amorphous InGaZnO4 with a low mass density of 5.53 g cm⁻³, O atom (bonded to 1 In, 1 Ga and 1 Zn; 2.49 Å from the defect) at an O vacancy holding two H (charge 0; as two H on metals; the missing O was bonded to 1 Ga and 2 Zn; nearest metals Zn at 1.7 Å, Ga at 2.2 Å, Zn at 2.6 Å, Zn at 3.3 Å and Ga at 3.7 Å) by HSE06 on r2SCAN geometries (remark: such values missed their lab check; a learned potential made the glass; includes a lasting rearrangement of the glass) => electric quadrupole coupling constant C_Q of the O-17 nucleus 5.75 MHz